A gain peak (mostly the Si-H stretch of SiH bonded to B, two Si and Sn) in the infrared difference spectrum (after less before, reacting groups only, field normal to the surface, 20 cm-1 line width) of the step BH3(g) → BH2* + H* (at the two atoms of one dimer (bare Si and bare Sn)) on clean, 2×1-reconstructed (001) face of silicon (2.4 nm² cell) was studied in r2SCAN+rVV10 (remark: the product may have lower forms), where its harmonic wavenumber equals 2078 cm-1. Within RPBE//rev-vdW-DF2, adsorbed SiHI<sub>2</sub> on iPr-amd-precovered (1.3 nm⁻²) Ni/Si-terminated NiSi(111) (1.54 nm² cell, iPr-amd: N,N'-diisopropylacetamidinate) (remark: the same calculation in rev-vdW-DF2 missed its lab check on clean surfaces; an adsorbed state may be short-lived; the clean surface's cell may differ in width) is found to have a change in adsorption energy from the clean surface (positive if weaker) of 0.99 eV.